With rev-vdW-DF2, we obtain for Al(CH3CH(CH2)CH3)2(acac) adsorbed on Al-terminated RuAl(100) (acac: acetylacetonate) (remark: this method missed its lab check) an adsorbate binding energy (negative = attractive) of -2.91 eV and a formation energy ΔEf with respect to solid aluminum and gaseous CH4, H2O and H2 of 5.63 eV. With HSE06, we obtain for vanadium on the C site in 4H-carborundum (4H polytype, quasi-cubic (k) C site, charge +3, V relaxed off the site, like an interstitial beside a vacancy) (remark: from a small supercell, whose images affect the defect strongly) an on-site force constant of V along the softest direction of 25.4 eV/Å², an on-site force constant of V along the intermediate principal axis of 31.5 eV/Å² and an on-site force constant of V along the stiffest direction of 31.5 eV/Å². With PBE0-D3(BJ), we obtain for gaseous LaCp3(PH3) a μ of 2.59 D, an ε_HOMO of -5.78 eV, a theoretical ε_LUMO − ε_HOMO of 5.13 eV, a zero-point vibrational energy of 726.8 kJ/mol, a standard entropy S° at 298 K of 572 J/(mol K) and a harmonic IR peak position of the most intense band of 779 1/cm. Calculations on an In atom (with a share of the trapped electrons; neighbours O at 2.18, 2.21, 2.27, 2.35 and 2.41 Å; nearest metal Zn at 2.71 Å; 2.0 Å from the defect) at an O vacancy (charge 0; the missing O was bonded to 2 In and 3 Zn; nearest metals Zn at 1.7 Å, In at 2.0 Å, Zn at 2.2 Å, Zn at 2.6 Å and In at 2.6 Å) in a-InZnO (In:Zn = 1:1) with r2SCAN (remark: a learned potential made the glass) yield a gain ΔNs in sphere-integrated s-state occupation, referenced to the same atom in the defect-free system of 0.11. Calculations on an In atom (bonded to 5 O; 3.47 Å from the defect) at an O vacancy (charge +2; the missing O was bonded to 2 In, 1 Ga and 1 Zn; nearest metals Zn at 2.0 Å, Ga at 2.4 Å, In at 2.4 Å, In at 2.4 Å and Zn at 3.2 Å) in amorphous In-Ga-Zn-O (In:Ga:Zn = 2:1:2) with LAK on r²SCAN geometries (remark: such values missed their lab check, which had only other elements; a learned potential made the glass; includes a lasting rearrangement of the glass) yield a ¹¹⁵In quadrupolar coupling constant C_Q of 389 MHz. Calculations on ScI* + H* → Sc* + HI* on Al3Sc(111) (mixed Al/Sc termination) with harmonic transition-state theory on optB88-vdW//rev-vdW-DF2 (remark: the same calculation in rev-vdW-DF2 missed its lab check on barriers; no saddle, and the path may rise further) yield a log10(kf/s⁻¹) at 200 °C, per site at unit coverages of -15.1, a log10(kf/s⁻¹) at 300 °C, per site at unit coverages of -9.9 and a log10(kf/s⁻¹) at 400 °C, per site at unit coverages of -6.3. With ωB97M-V//ωB97X-D3(BJ), we obtain for the reaction SbO2Cl(g) + e⁻ → SbOCl⁺(g) + O⁻(g) + e⁻ (remark: not checked against measurements; unsure, as CCSD(T) disagrees) a thermochemical threshold Eth(0 K) of 10.46 eV. With LC-ωPBE-D3(BJ)/SMD//B3LYP-D4 with no outer waters, we obtain for the aqueous conversion of [Ce(C2H4NO2)2(H2O)5]⁺ (tricapped trigonal prismatic, doublet, ligand bound by 2 amine N and 2 carboxyl O) to [Ce(C2H4NO2)2(H2O)6]⁺ (capped square antiprismatic, doublet, ligand bound by 1 amine N and 2 carboxyl O) (balanced by liquid water; ligand, in any protonation state: glycinate) (remark: not checked against measurements) a change in standard Gibbs free energy at 25 °C of 15.2 kJ/mol.